r2SCAN meta-GGA gives rhombohedral AuCuO2 (space group R-3m) (at p = 6 GPa) a net magnetization of 0.41 μB per atom. DFT (PBE) gives monoclinic Li4H3O3I (space group P21/m) a CBM effective mass of 0.49 m₀. DFT (PBEsol) predicts that orthorhombic ordered Sn0.25Ge0.5Si0.25O2 (space group Cmmm) (-1.5% strain along [100], no Poisson relaxation) has an energy difference ΔE with respect to the unstrained lattice of 3.634 meV/atom and a stress along the uniaxial loading direction (positive for tension) of -7.541 GPa. optB86b-vdW predicts that CoRhAl2 (space group P4/mmm) has a density of states within about 0.2 eV of the Fermi energy of 0.363 states/eV per atom, a mean magnitude of the group velocity on the Fermi surface of 3.546 10⁵ m/s, a spin polarization near the Fermi level of 23.44 % and a maximum local spin moment of 0.258 Bohr magnetons.